DFT results

Q: What does DFT (PBE) give for Rb3LiPb4 (Cmcm)?
A: The computed smallest direct gap is 0.39 eV.